Calculated properties

Task: estimate the DFT (LDA) result for TaRuAl in Amm2.
Answer: density of states within about 0.4 eV of the Fermi level 0.845 states/eV per atom

Task: estimate the DFT-r2SCAN result for TiRu6Ge6 in P6/mmm (cell parameters taken from TiCo6Ge6).
Answer: density of states within about 0.4 eV of the Fermi level 0.686 states/eV per atom, spin polarisation near the Fermi level -0.72 % and largest spin moment on one atom 0.775 μB

Task: estimate the DFT-PBEsol result for Fe5CoNi6 in Immm (on the lattice of Fe5CoPt6).
Answer: density of states within about 0.4 eV of the Fermi level 0.984 states/eV per atom, spin polarisation near the Fermi level -63.49 % and largest spin moment on one atom 2.983 μB

Q: What does DFT-PBEsol give for HfPd6Ag in Cmmm (Cmmm configuration) (remark: doubtful: it relaxed to a cell whose proportions differ from the given one's by over 8%)?
A: The density of states within about 0.4 eV of the Fermi level is 0.830 states/eV per atom and the energy relative to the P4/mmm order is 23.21 meV/atom.

Q: What does DFT-r2SCAN give for W2CoIr in Pmma?
A: The density of states within about 0.4 eV of the Fermi level is 0.744 states/eV per atom.

Task: estimate the BLYP result for In3AsSb2 in P-3m1.
Answer: density of states within about 0.4 eV of the Fermi level 0.548 states/eV per atom

Task: estimate the DFT-HSE06 result for ordered Mo0.25W0.75Rh2 in Cm (Cm configuration).
Answer: density of states within about 0.4 eV of the Fermi level 0.531 states/eV per atom

Q: What does DFT-r2SCAN give for ZrCoSi in Pnma ((010) plane strained biaxially by +2.4%, remaining dimensions unchanged)?
A: The density of states within about 0.4 eV of the Fermi level is 0.674 states/eV per atom, the energy relative to the unstrained cell is 20.44 meV/atom and the mean in-plane stress, positive in tension is 8.788 GPa.

Task: estimate the DFT-r2SCAN result for CoFe3N4 in Amm2.
Answer: density of states within about 0.4 eV of the Fermi level 0.543 states/eV per atom and energy relative to the Pc order 0.581 meV/atom

Task: estimate the DFT-HSE06 result for ordered Ba0.5Sr0.5NiRh2In4 in P2/m.
Answer: density of states within about 0.4 eV of the Fermi level 0.413 states/eV per atom

Q: What does DFT (LDA) give for Co5Pd2 in Immm (spin-unpolarized)?
A: The density of states within about 0.4 eV of the Fermi level is 2.178 states/eV per atom.

Task: estimate the DFT-HSE06 result for Y8AsP3Sb4 in I4/mmm.
Answer: density of states within about 0.4 eV of the Fermi level 0.076 states/eV per atom